{"formula": "wurtzite GaN", "sg": "P6_3mc, No. 186", "case": "vacancy on the N sublattice, charge +2, spin 1/2, about C3v symmetry, nucleus: Ga with 3 N at 1.88 Å, 3.58 Å from the atom with the most spin", "xc": "DD-PBE0 on HSE06 geometries", "remark": "this charge is never the stable one; rough, as it's sensitive to the k-mesh; the isotropic part lacks core polarization", "A_iso(⁶⁹Ga) [MHz]": -10.6, "⁶⁹Ga anisotropic hyperfine parameter b (A∥ = a + 2b) [MHz]": 18.2}